Simulation summary

When the initial uptake of MoO2Cl2 after the inhibitor butanal (100 Pa; a layer with a one-molecule gap in each cell wherever it stays) on bare Mo(110) surface against a hydroxylated ZrO₂(1̄11) surface of the monoclinic phase, with 4.5 bridging OH per nm² (precursor pressure of 10 Pa) is calculated with transition-state theory on rev-vdW-DF2//r²SCAN+rVV10 (no better than guessing on published processes) (remark: this method missed its lab check on sticking probabilities; first steps on ideal surfaces, not a film's selectivity; this approach missed its lab check on selectivity; uptake on Mo(110) is rough; uptake on ZrO2 is rough), the lg of the substrate-to-substrate uptake rate ratio, Mo(110) divided by ZrO₂, T = 250 °C is 0.0 and the lg of the substrate-to-substrate uptake rate ratio, Mo(110) divided by ZrO₂, T = 400 °C is 0.0.